DFT results

Q: What does DFT (PBE) give for Nd2SbO2 in I4/mmm (+1% biaxial strain in the (110) plane) (remark: doubtful)?
A: The density of states within about 0.2 eV of the Fermi level is 1.872 states/eV per atom.

Task: estimate the DFT (PBE) result for rhombohedral Li2Br3 in R-3c, #167 (under 2 GPa pressure).
Answer: density of states within about 0.2 eV of the Fermi level 1.079 states/eV per atom

Q: What does DFT (PBE) give for monoclinic Co2PtNiSi4 in Pm, #6 (-1% (010) biaxial strain)?
A: The density of states within about 0.2 eV of the Fermi level is 0.248 states/eV per atom.

Q: What does DFT (PBE) give for PdAg5Sn2 in Pmm2 (+2% biaxial strain in the (100) plane) (remark: doubtful)?
A: The density of states within about 0.2 eV of the Fermi level is 0.280 states/eV per atom and the energy relative to the unstrained cell is 5.497 meV/atom.

Task: estimate the DFT (PBEsol) result for tetragonal Ba2MnVSb4 in I-4m2, #119 (-1.5% (001) biaxial strain) (remark: not the ground state; doubtful).
Answer: density of states within about 0.2 eV of the Fermi level 0.515 states/eV per atom, spin polarisation near the Fermi level -35.00 %, largest spin moment on one atom 3.504 μB, energy relative to the unstrained cell -43.52 meV/atom and mean in-plane stress, positive in tension -0.358 GPa

Task: estimate the vdW-DF-cx result for cubic MgIn3 in Pm-3m, #221.
Answer: density of states within about 0.2 eV of the Fermi level 0.393 states/eV per atom and mean Fermi velocity 12.65 10⁵ m/s

Q: What does LAK give for trigonal YAl2Ge2 in P-3m1, #164?
A: The density of states within about 0.2 eV of the Fermi level is 0.299 states/eV per atom.

Q: What does DFT (PBEsol) give for orthorhombic Zr2NiZnGe2 in Immm, #71 (-2.4% (010) biaxial strain)?
A: The density of states within about 0.2 eV of the Fermi level is 0.443 states/eV per atom, the energy relative to the unstrained cell is 16.87 meV/atom and the mean in-plane stress, positive in tension is -7.042 GPa.

Q: What does LDA+SOC give for La3Tl in Pm-3m?
A: The density of states within about 0.2 eV of the Fermi level is 1.360 states/eV per atom.

Task: estimate the DFT (PBE) result for MoAs2 in C2/m.
Answer: density of states within about 0.2 eV of the Fermi level 0.376 states/eV per atom

Task: estimate the DFT (LDA) result for RuPt in P4/mmm (+1.6% biaxial strain in the (001) plane, other dimensions held).
Answer: density of states within about 0.2 eV of the Fermi level 1.371 states/eV per atom, mean Fermi velocity 4.726 10⁵ m/s, energy relative to the unstrained cell 15.74 meV/atom and mean in-plane stress, positive in tension 10.78 GPa

Q: What does DFT (r2SCAN) give for rhombohedral Al3Ni2 in R-3m, #166?
A: The density of states within about 0.2 eV of the Fermi level is 0.606 states/eV per atom.

Q: What does DFT (PBE) give for hexagonal LaAgZn in P-6m2, #187?
A: The density of states within about 0.2 eV of the Fermi level is 0.774 states/eV per atom.

Task: estimate the DFT (PBEsol) result for tetragonal Ce2RuAlO6 in P4/mmm, #123 (remark: doubtful).
Answer: density of states within about 0.2 eV of the Fermi level 1.340 states/eV per atom

Q: What does DFT (PBE) give for orthorhombic ordered Zr0.5Ti0.5Si in Pmn21, #31 (under uniaxial strain of +3% in the [100] direction, other dimensions fixed)?
A: The density of states within about 0.2 eV of the Fermi level is 0.307 states/eV per atom, the energy relative to the unstrained cell is 10.47 meV/atom and the uniaxial stress, positive in tension is 6.828 GPa.

Task: estimate the r2SCAN+D4 result for tetragonal CuInO2 in I4mm, #107 (under 8 GPa pressure).
Answer: density of states within about 0.2 eV of the Fermi level 0.204 states/eV per atom and mean Fermi velocity 5.513 10⁵ m/s